Simulation summary

r2SCAN run on TaSr₂N₃ (space group No. 63), (111) face finished: surface energy per unit area = 1.06 J/m²
r2SCAN run on Ni₄ZrMg (space group No. 216), (100) face, no spin finished: surface energy per unit area = 2.13 J/m²
r2SCAN run on IrTi₂ (space group No. 139), (103) face finished: surface energy per unit area = 2.34 J/m²
r2SCAN run on Ta₃La₃N₈ (space group No. 7), (11-1) face finished: surface energy per unit area = 1.37 J/m²
LDA run on Bi₂Au₅Sb₄ (space group No. 164), (10-10) face finished: surface energy per unit area = 0.62 J/m²
r2SCAN run on Ga₃Ni₁₃Ho₆ (space group No. 164), (0001) face, another cut, no spin finished: surface energy per unit area = 1.47 J/m²
r2SCAN run on ScYLa₂O₆ (space group No. 14), (010) face finished: surface energy per unit area = 1.25 J/m²
r2SCAN run on PtPa₃ (space group No. 62), (101) face finished: surface energy per unit area = 1.56 J/m²
PBEsol run on Mg2Ta2Mo3N8 (space group Cmc21), (134) surface (remark: may be polar) finished: surface energy per unit area = 2.58 J/m²
r2SCAN run on K2Pt8P (space group Amm2), (010) surface, another cut finished: surface energy per unit area = 1.23 J/m²
r2SCAN run on VNa₂CsS₄ (space group No. 121), (101) face finished: surface energy per unit area = 0.23 J/m²
r2SCAN run on Ru₂B (space group No. 164), (01-12) face finished: surface energy per unit area = 1.86 J/m²
r2SCAN run on Sn₅Be₄Zn₈Si₇N₂₄ (space group No. 1), (011) face (remark: may be polar) finished: surface energy per unit area = 1.83 J/m²
r2SCAN+rVV10 run on In₃Au₂AgO₆ (space group No. 12), (100) face finished: surface energy per unit area = 0.98 J/m²
r2SCAN run on WNaO₃ (space group No. 62), (100) face finished: surface energy per unit area = 1.35 J/m²
r2SCAN run on Ac₃CBi (space group No. 62), (010) face finished: surface energy per unit area = 0.62 J/m²
r2SCAN run on Mg₃Nd₆GeSe₁₄ (space group No. 143), (10-11) face (remark: may be polar) finished: surface energy per unit area = 0.66 J/m²
r2SCAN run on Hf3Ni4Si4 (space group Immm), (121) surface, no spin finished: surface energy per unit area = 1.99 J/m²
r2SCAN+rVV10 run on CdMgSb₄SiBr₈ (space group No. 8), (10-2) face (remark: may be polar) finished: surface energy per unit area = 0.24 J/m²
r2SCAN run on PdZn₂O₄ (space group No. 65), (110) face finished: surface energy per unit area = 1.14 J/m²
r2SCAN run on SnPt₂Cs (space group No. 194), (0001) face, another cut finished: surface energy per unit area = 0.51 J/m²
r2SCAN+rVV10 run on Ir₂BaP₂ (space group No. 139), (001) face, another cut finished: surface energy per unit area = 1.00 J/m²
r2SCAN+rVV10 run on GeSi₃C₄ (space group No. 121), (112) face (remark: may be polar) finished: surface energy per unit area = 3.58 J/m²
r2SCAN run on Sc3C2 (space group C2/m), (10-2) surface finished: surface energy per unit area = 1.29 J/m²
r2SCAN run on Al₂MgGe₂ (space group No. 164), (10-10) face finished: surface energy per unit area = 0.85 J/m²
r2SCAN run on Al₇Ga₂ (space group No. 71), (031) face finished: surface energy per unit area = 0.80 J/m²
r2SCAN+rVV10 run on Hg₄TeS₃ (space group No. 31), (110) face finished: surface energy per unit area = 0.27 J/m²
r2SCAN run on orthorhombic Na2CrO4 (space group Cmcm), (100) surface, no spin finished: surface energy per unit area = 0.39 J/m²
r2SCAN+rVV10 run on Sn₃Ca₂SrTe₆ (space group No. 164), (12-34) face finished: surface energy per unit area = 0.46 J/m²
r2SCAN run on Mo₃Al₂N₆ (space group No. 182), (0001) face finished: surface energy per unit area = 2.73 J/m²
r2SCAN run on SrSiP₂ (space group No. 122), (102) face finished: surface energy per unit area = 0.78 J/m²
r2SCAN run on Ca₃V₁₂O₃₂B (space group No. 1), (011) face finished: surface energy per unit area = 0.49 J/m²